compound; symmetry; case; method; remark; result
(110)-oriented InZnZr2 surface; Pmmm; 9.9 Å film; r2SCAN; -; γ_surf 1.50 J m-2
Mg3Au; P63cm; In substituting for Au, 1 in 6; r2SCAN; -; density of states N(E) averaged over approximately E_F ± 0.4 eV 0.267 states/eV per atom
(001)-oriented GaKH2 surface; Cmcm; 13.5 Å film; PBEsol; -; ionisation energy 2.82 eV
BaSc2Se4O12; P-1; Bi substituting for Se (site 2 of 2), 1 in 8; vdW-DF-C09; -; "total magnetic moment per cell 1 Bohr magnetons; largest local magnetic moment (spin contribution) 0.268 Bohr magnetons"
Pt4Ni4Ga; I4/mmm; (110) surface, 11.1 Å film; GAM; doubtful: it includes the strain energy of another functional's geometry; γ_surf 1.67 J m-2
RaO; Fm-3m; (110) surface, 22.1 Å film; N12-SX; -; ionisation energy 2.89 eV
TaO2F; Imma; niobium at the tantalum position, 1 in 8; r2SCAN; -; "cell length a 5.619 angstrom; unit cell dimension b 7.663 angstrom; cell parameter along the c axis 5.639 angstrom; average bond length at the dopant site (6 nearest neighbors) 1.983 angstrom; change in average atomic volume 0.070 %"
Zn2MgTe3; Cc; -; HSE12s; -; computed E_g 2.58 eV
GaPd2Mg; Fm-3m; neutral gallium vacancy, 32-atom cell, from the pure elements; BEEF-vdW; -; E_f 1.89 eV
Sn4InNi2Y4; P-1; neutral tin vacancy (3-fold site), 33-atom cell; PBEsol; -; density of states N(E) averaged over approximately E_F ± 0.4 eV 0.540 states/eV per atom
Pt6MnMg5; Immm; -; PBEsol; without LO-TO splitting; highest phonon wavenumber at q = 0 (without LO–TO splitting) 342 cm⁻¹
eulytite (Bi4Si3O12); -; -; MACE-MPA-0 (machine-learned potential); -; ΔH_f -2.20 eV per atom
SnAg3Ba; I4mm; -; r2SCAN; -; density of states N(E) averaged over approximately E_F ± 0.4 eV 0.400 states/eV per atom
Fe2SrOS2; Pmmn; gallium at the iron position, 25% Ga; r2SCAN; "not the ground state; doubtful: the average over energy may be far from the value at the Fermi level itself, and can even change the other way"; density of states N(E) averaged over approximately E_F ± 0.4 eV 0.291 states/eV per atom
Mg5Pd; P4/mmm; -; PBEsol; -; density of states N(E) averaged over approximately E_F ± 0.2 eV 0.347 states/eV per atom
Al6P2As3Sb; Pmm2; neutral arsenic vacancy (site 2 of 3), 24-atom cell, from the pure elements; PBEsol; -; E_f 3.59 eV
Zr2FeIn; -; (110) film, about 9 Å thick (on the ordered crystal's own axes), with Al for the outermost In; r2SCAN; -; electron work function 4.04 eV
OsRb2F6; Fm-3m; neutral fluorine self-interstitial, 36-atom cell; PBEsol; -; "density of states N(E) averaged over approximately E_F ± 0.4 eV 0.431 states/eV per atom; spin polarisation of the electronic states near the Fermi level -88.80 %; total magnetic moment per cell 7 Bohr magnetons; largest local magnetic moment (spin contribution) 1.235 Bohr magnetons"
PdPt7Ge3Si5; Pm; neutral germanium vacancy (next to 2 Ge, 2 Pd and 4 Pt), 32-atom cell; MS-PBEl; -; density of states N(E) averaged over approximately E_F ± 0.4 eV 0.243 states/eV per atom
(001)-oriented SnCa2Ba surface; Cmcm; 13.5 Å film; r2SCAN+SOC; -; electron work function 2.40 eV
ZnAu2Sc2Mg3; P-4m2; nickel at the zinc position, 1 in 4; rVV10; -; density of states N(E) averaged over approximately E_F ± 0.4 eV 0.544 states/eV per atom
(10-10)-oriented AsTe2 surface; P-3m1; 14.3 Å film; HSE06; -; computed E_g 0.00 eV
AlNb2; I4/mcm; neutral aluminum vacancy, 24-atom cell, Nb-rich; r2SCAN; -; E_f 2.66 eV
Ni9Co2Rh; P4/mmm; neutral nickel vacancy (site 2 of 4), 48-atom cell; r2SCAN; -; "average outward displacement of the defect's nearest neighbors -0.034 angstrom; max. displacement of host atoms 0.072 angstrom"
Pd5RuGeSi2; Amm2; neutral palladium vacancy (site 1 of 3), 36-atom cell, from the pure elements; HSE06; doubtful: it includes the strain energy of another functional's geometry; E_f 1.69 eV
Cr3KS5; C2/m; neutral chromium vacancy (site 4 of 4), 36-atom cell, from the pure elements; r2SCAN+rVV10; not the ground state; E_f 4.50 eV
YbBi2O4I; P4/mmm; neutral I-on-Bi antisite, 32-atom cell; HSE06; -; density of states N(E) averaged over approximately E_F ± 0.4 eV 0.318 states/eV per atom
Sc5NiAg4; P4/mmm; (110) surface, 4.6 Å film; HSE06; -; electron work function 3.38 eV
MoP2; Cmc21; fluorine at the phosphorus position (5-fold site), 1 in 24; HSE06; -; density of states N(E) averaged over approximately E_F ± 0.4 eV 0.220 states/eV per atom
Cu2SiS3; -; slab cut parallel to the (010) plane, about 11 Å thick (on the ordered crystal's own axes), with O for the outermost S; PBEsol; -; ionisation energy 4.59 eV
ordered AlP0.5As0.5; I-42d; -; HISS; -; "computed E_g (direct) 2.467 eV; harmonic average of the effective mass of holes over crystal directions 0.310 m_e"
Nb4GeSe8; F-43m; (001) surface, 15.6 Å film; HSE06; -; electron work function 4.69 eV